Simulation summary

In the lab, W (Im-3m) shows a = 3.165 Å (bcc, 298 K). Within r2SCAN0, wolfram [Im$\bar{3}$m, No. 229] is found to have a length of lattice vector a of 3.157 Å.